HSE06 hybrid DFT run on monoclinic Sb(HF2)F4 (C2/m) finished: computed least direct gap = 7.08 eV, computed band gap with spin-orbit coupling = 6.79 eV, computed least direct gap with spin-orbit coupling = 7.09 eV
HSE06 hybrid DFT run on ScTiO3 (R-3) finished: computed least direct gap = 2.36 eV
r2SCAN meta-GGA run on perovskite-type CuTa2O6 (Pmmm) finished: computed least direct gap = 1.25 eV, computed band gap with spin-orbit coupling = 1.09 eV; vs experimental value: CuTa2O6 (phase not stated): band gap 2.4 eV (approximate)
HSE06 hybrid DFT run on monoclinic Na2BaFeV2O8 (C2/m) finished: computed least direct gap = 2.31 eV
HSE06 hybrid DFT run on hexagonal LiMg2RuH7 (P63/mmc) finished: computed least direct gap = 4.55 eV, computed band gap with spin-orbit coupling = 4.53 eV
HSE06 hybrid DFT run on trigonal Tl6SeS2 (P31m) finished: computed least direct gap = 1.58 eV, computed band gap with spin-orbit coupling = 1.24 eV, computed least direct gap with spin-orbit coupling = 1.39 eV
HSE06 hybrid DFT run on orthorhombic Zn2SnGeN4 (Pmn21) finished: computed least direct gap = 1.94 eV, computed band gap with spin-orbit coupling = 1.94 eV, computed least direct gap with spin-orbit coupling = 1.94 eV
HSE06 hybrid DFT run on tetragonal NpF5 (I4/m) finished: computed least direct gap = 3.76 eV
GW (G₀W₀@HSE06) run on tetragonal YCrO4 (I4122) finished: computed least direct gap = 2.68 eV, computed band gap with spin-orbit coupling = 2.44 eV, distance between the two spins' valence tops = 2.03 eV, distance between the two spins' conduction bottoms = 0.43 eV, quasiparticle weight at valence top = 0.76, quasiparticle weight at conduction bottom = 0.75
HSE06 hybrid DFT run on Zr6In2S (Fm-3m) finished: computed least direct gap = 0.20 eV, computed band gap with spin-orbit coupling = 0.13 eV, computed least direct gap with spin-orbit coupling = 0.20 eV
r2SCAN+rVV10 run on monoclinic K5Mn2S6 (C2/c) finished: computed least direct gap = 0.08 eV
HSE06 hybrid DFT run on Ag3SiF7 (Cm) finished: computed least direct gap = 3.38 eV, computed band gap with spin-orbit coupling = 2.98 eV